Fm-3m Co2MnGe(110) on C2/c ZrMo2O8(001); r2SCAN+rVV10 with HSE06 band edges (remark: this method failed a lab check: a barrier's change between two metals on one substrate); electron Schottky barrier 0.646 eV; hole Schottky barrier 3.68 eV
Au on In2AsP(001); r2SCAN with HSE06 band edges (remark: this method failed a lab check: a barrier's change between two contacts on one III–V crystal; this method failed a lab check: a barrier's change between two nitrides or other such compounds on Si or Ge); electron Schottky barrier 0.0708 eV; hole Schottky barrier 0.680 eV